First-principles data

Cs2GeSn in P-42c (temperature: 300) was studied in r²SCAN, where its phonon thermal conductivity along the c axis at 300 K from r2SCAN Boltzmann transport calculations equals 0.27 W m-1 K-1. thallium bismuth disulfide (TlBiS2) in R-3m was studied in optB86b-vdW, where its volumetric mass density equals 7.35 g/cc and its ΔE vs. competing phases equals -29 meV atom⁻¹. Within HSE, As11Si15 in P2/m is found to have a calculated Eg^dir of 1.07 eV. Within r2SCAN+U, BiCoO5Rh2 in Cmcm is found to have a V/N of 11.5 Å³ per atom. Al2MgNb4O10 in Pnnm (temperature: 300) was studied in r²SCAN, where its phonon thermal conductivity along the c axis at 300 K from r2SCAN Boltzmann transport calculations equals 56.83 W m-1 K-1 and its r2SCAN lattice thermal conductivity to linear CTE ratio κL/α at 300 K equals 7.17 MW/m. Within phonons alone in r2SCAN, at 300 K, Al4CuSc in P4/mmm is found to have an electronic mean free path ℓ at T = 300 K calculated with r²SCAN of 17.9 nm. Within Meep, on r2SCAN with the gap of HSE06, antiferroelectric orthorhombic lead hafnium oxide is found to have a wire-grid polarisation extinction ratio for 193 nm light of 34.4 dB and a 193 nm transmittance as a wire-grid polarizer of 20 %. Within r²SCAN, Ge2PTe4Tl in Cmmm is found to have a net magnetization of 0.00 μ_B/atom. magnesium metavanadate (MgV2O6) in C2/m (temperature: 300) was studied in Boltzmann equation in PET-MAD, on a structure that the potential relaxed and DFT didn't, where its direction-averaged lattice thermal conductivity at 300 K from the phonon BTE with a machine-learning interatomic potential equals 4.67 W m-1 K-1, its phonon thermal conductivity in the direction of highest conductivity at 300 K from Boltzmann transport calculations with an ML potential equals 6.29 W m-1 K-1, its phonon thermal conductivity κph in the direction where it is lowest, from the Boltzmann equation with an ML potential at 300 K equals 3.34 W m-1 K-1, its anisotropy factor κ_lat(max)/κ_lat(min) at T = 300 K from the BTE with MLIP force constants equals 1.88, its orientation-averaged phonon thermal conductivity at 300 K excluding phonon-isotope scattering (BTE with MLIP force constants) equals 4.69 W m-1 K-1 and its avg. phonon linewidth/frequency (300 K, BTE, ML potential) equals 3.66 %. Within r²SCAN, Be4Se5Zn in R3m is found to have a rigidity modulus of 48 GPa and a Young modulus of 120 GPa. lithium niobite (LiNbO2) in R3m (temperature: 300) was studied in HSE, where its phonon thermal conductivity in the direction of highest conductivity at 300 K from HSE06 Boltzmann transport calculations equals 23.69 W m-1 K-1, its average isotopically pure lattice thermal conductivity at 300 K (BTE, HSE06) equals 17.85 W m-1 K-1, its fraction of the scattering of heat-carrying phonons arising from four-phonon (4ph) processes in an HSE06 Boltzmann transport calculation at 300 K equals 22.9 %, its Λ at κ_cum/κL = 0.5 (HSE06 phonon BTE, 300 K) equals 24.7 nm, its lattice contribution to the a-axis thermal conductivity at 300 K (HSE06 + BTE) equals 23.69 W m-1 K-1 and its phononic thermal conductivity κph parallel to the crystallographic b axis at 300 K from the BTE at the HSE06 level equals 23.69 W m-1 K-1. Within r²SCAN, CaBi3O6 in R-3 is found to have a rigidity modulus of 34 GPa and a Young modulus of 89 GPa. Within Boltzmann equation in r2SCAN+rVV10, BiSSbSe3 in Cm (temperature: 300) is found to have a r2SCAN BTE lattice thermal conductivity at 300 K, averaged over x, y and z of 1.17 W m-1 K-1, a lowest principal lattice thermal conductivity at 300 K from the phonon Boltzmann equation with r2SCAN force constants of 0.35 W m-1 K-1, a ratio of maximum to minimum directional lattice thermal conductivity at 300 K from the Boltzmann transport equation with the r2SCAN functional of 6.58, a mean relative phonon linewidth at 300 K (BTE, r2SCAN) of 4.63 % and a coherence fraction κC/(κP + κC) at 300 K from r2SCAN BTE calculations of 13.92 %. Si6Ta2W(109) surface in I4/mmm was studied in r2SCAN+rVV10, where its workfunction equals 4.40 eV. Ba4AgAs in R-3m was studied in r2SCAN+rVV10, where its rigidity modulus equals 6 GPa and its Young modulus equals 16 GPa. Within r²SCAN, IrO6SbTi in P4_2nm is found to have a net magnetization of 0.00 μ_B/atom. Ba4FeO12Sb2Sr in I4/mmm was studied in r2SCAN+U, where its rigidity modulus equals 73 GPa and its Young modulus equals 183 GPa. LaNiSb(100) surface in F-43m (NSP calculation) was studied in r²SCAN, where its ionization potential equals 3.39 eV. O9Re2Sr2(201) surface in P4/nmm was studied in GGA-PBEsol, where its surface energy γ equals 0.37 J/m2. The (20-23) surface of Ca3Mg6Ge2Si3 in P63/m was studied in r²SCAN (remark: may be polar), where its surface energy γ equals 0.99 J/m2. Experimentally, Al2Si2O7 (metakaolinite) has a density of 2.6 g/cm³ (298 K). Al2Si2O7 in C2/m was studied in r²SCAN, where its volumetric mass density equals 3.43 g/cc, its ΔE vs. competing phases equals 81 meV atom⁻¹ and its cohesive energy (E_coh) equals 6.38 eV atom⁻¹. Bi2SbTe3 in P-3m1 was studied in r²SCAN, where its E_f equals -0.17 eV atom⁻¹. Within r²SCAN, BaLaO2 in R-3m is found to have a bulk modulus K of 96 GPa. Within r²SCAN, C3Nb4O2 in C2/m is found to have a volumetric mass density of 6.77 g/cc, a ΔE vs. competing phases of 65 meV atom⁻¹, a cohesive energy (E_coh) of 7.32 eV atom⁻¹ and a N(EF) of 0.29 per eV per atom.